Calculated properties

1. FeCo₂PtNi₄ [No. 47]: hybrid DFT (HSE06) formation energy -0.27 eV/atom
2. Cr₃MnSe₈ [No. 166], biaxially strained by -4.5% in the (0001) plane: r2SCAN+rVV10 net magnetic moment 0.81 μB/atom
3. perovskite magnesium metagermanate: DFT (r2SCAN) density 5.249 g/cm³, mean distance to the nearest neighbour 1.920 Å, lattice constant a 5.131 Å, lattice constant b 7.233 Å, lattice constant c 4.943 Å, mean distance from the Ge site to its 6 nearest neighbours 1.900 Å; vs experiment: MgGeO3 (ilmenite, R-3): density 4.97 g/cm³
4. TiNi₇ [No. 187]: DFT-PBEsol density 8.794 g/cm³, mean distance to the nearest neighbour 2.452 Å, lattice constant a 4.977 Å, lattice constant c 4.037 Å, mean distance from the Ti site to its 12 nearest neighbours 2.495 Å
5. ZrAuAg [No. 107]: TM theoretical band gap 0.00 eV
6. ordered SrZnIn₀.₅Ga₂.₅ [No. 5]: DFT (LDA) theoretical band gap 0.00 eV
7. Fr₂NiH₄ [No. 139], under 4.5 GPa: hybrid DFT (HSE06) lattice constant a 5.740 Å, lattice constant c 8.278 Å, density 6.196 g/cm³, mean distance to the nearest neighbour 1.926 Å, shortest distance from Fr to its first shell of neighbours 2.943 Å, longest distance from Fr to its first shell of neighbours 2.943 Å
8. Li₇NbO₆ [No. 146], biaxially strained by +1% in the (112̄0) plane: DFT (LDA) (remark: doubtful: the differences between the cells may be largely numerical noise or rounding) hole mass (harmonic mean over directions) 1.183 m_e
9. lithium metaantimonate [No. 167]: DFT-PBEsol hole mass (harmonic mean over directions) 2.365 m_e
10. MnFe₆Ga₆ [No. 71]: DFT (r2SCAN) density of states within about 0.4 eV of the Fermi level 0.411 states/eV per atom, spin polarisation near the Fermi level -15.22 %, largest spin moment on one atom 3.889 μB
11. In3Ga5Se5S3 [P3m1]: r2SCAN+D3(BJ) formation energy -0.69 eV/atom
12. EuCuAs [No. 109]: SevenNet-0 (machine-learned potential) formation energy -0.85 eV/atom
13. YSc₆InN₈ [No. 12], biaxially strained by +2% in the (001) plane: DFT (r2SCAN) hole mass (harmonic mean over directions) 0.425 m_e, energy relative to the unstrained cell 11.58 meV/atom, mean in-plane stress, positive in tension 7.681 GPa
14. LuFeSi [No. 62]: OFR2 (remark: doubtful: it includes the strain energy of another functional's geometry) formation energy -0.58 eV/atom
15. Ca₃Mg₆Sb₂NAs₃ [No. 157]: PET-MAD-S 1.6 (machine-learned potential) shear modulus (Hill average) 29.89 GPa, Young's modulus (Hill average) 72.68 GPa, elastic constant C11 96.20 GPa, elastic constant C12 31.50 GPa, elastic constant C13 20.19 GPa, elastic constant C33 60.71 GPa
16. ordered W₀.₅Mo₀.₅S₀.₅Se₁.₅ [No. 6], under uniaxial strain of +1.6% in the [010] direction: rev-vdW-DF2 theoretical band gap 0.80 eV
17. Ir₂Ga₅ [No. 15], under uniaxial strain of -2% in the [010] direction: DFT (r2SCAN) lattice constant a 13.16 Å, lattice constant b 4.682 Å, lattice constant c 7.513 Å, density 10.85 g/cm³, mean distance to the nearest neighbour 2.501 Å, shortest distance from Ga to its first shell of neighbours 2.465 Å
18. Hf2Co7 [C2/m]: HSEsol theoretical band gap 0.00 eV
19. HgRhSi₂ [No. 129]: DFT (r2SCAN) volume 16.4 Å³/atom
20. MgHf₂B₆ [No. 191], keeping the MgTi₂B₆ lattice: PET-OMat-S (machine-learned potential) elastic constant C44 275.0 GPa, Poisson's ratio (Hill average) 0.167, longitudinal speed of sound in a polycrystal 8.594 km/s, transverse speed of sound in a polycrystal 5.435 km/s, elastic Debye temperature 860.8 K
21. dimercury difluoride [No. 216]: SevenNet-l3i5 (machine-learned potential) (remark: doubtful: it includes the strain energy of another functional's geometry) energy relative to the I4/mmm structure 319.2 meV/atom
22. α-La₂WO₆, -2.25% biaxial strain parallel to (001), zero out-of-plane strain: optB88-vdW hole mass (harmonic mean over directions) 2.573 m_e, energy relative to the unstrained cell 14.08 meV/atom, mean in-plane stress, positive in tension -6.763 GPa
23. iodine(V) fluoride [No. 36]: OFR2 theoretical band gap 5.08 eV
24. NbPt [Pnma], on the lattice of NbCo: DFT-PBEsol mean distance to the nearest neighbour 2.522 Å, mean distance from the Pt site to its first shell of neighbours 2.696 Å
25. Mn₄Pt₂CuAg [No. 21]: optB88-vdW density of states within about 0.2 eV of the Fermi level 0.431 states/eV per atom, spin polarisation near the Fermi level -4.21 %, largest spin moment on one atom 3.728 μB
26. BaZrPbO₅ [No. 15], +1% biaxial strain parallel to (100), zero out-of-plane strain: DFT-PBEsol theoretical band gap 1.08 eV
27. lead metastannate [No. 12], under 6 GPa: hybrid DFT (HSE06) (remark: doubtful: it includes the strain energy of another functional's geometry) enthalpy relative to the Fd-3m structure -105.6 meV/atom
28. CrMnSb₂O₈ [No. 65], strained +1.5% in shear between [010] and [100]: DFT (r2SCAN) net magnetic moment 0.58 μB/atom
29. HfMoSe3Te [Pm]: r2SCAN+rVV10 density of states within about 0.4 eV of the Fermi level 0.356 states/eV per atom, spin polarisation near the Fermi level 68.34 %, largest spin moment on one atom 1.849 μB
30. barium iron tantalate [No. 123], biaxially strained by -0.8% in the (001) plane: hybrid DFT (HSE06) (remark: not the ground state) largest spin moment on one atom 4.236 μB
31. Cu₂CdSnSeTe₃ [No. 39]: DFT-PBEsol formation energy -0.21 eV/atom
32. Ba2RuCdO6 [Fm-3m], on the lattice of Ba2RuZnO6: PBEsol+DMFT largest lasting moment of a d shell in the paramagnet 1.427 μB, largest instantaneous moment of a d shell 2.087 μB, mass enhancement of the quasiparticles 2.213